1. AgSr2LaSe4 (P2/m): r2SCAN+SOC volume 29 Å³/atom
2. La2IrPd (Amm2): DFT (r2SCAN) volume 25 Å³/atom
3. Pb4CdS5 (I4): DFT-LDA volume 24 Å³/atom
4. orthorhombic TaZr2Mn (Immm, no. 71): MACE-MPA-0 (machine-learned potential) volume 18 Å³/atom